First-principles data

* AgPdYMg [F-43m, No. 216]: r2SCAN+D3(BJ) calculated band gap 0.0 eV
* In6AuPd5(001) surface [P2/m, No. 10], 7.0 Å thick film: PBEsol mean distance to the nearest neighbour 2.777 Å, distance between the film's outermost nuclei 5.006 Å, shortest distance between two atoms 2.701 Å
* YKTe4 [P4/nbm, No. 125]: LDA volume 32 Å³/atom
* CuNi2(101) surface [I41/amd, No. 141], 10.3 Å thick film: PBEsol work function 4.8 eV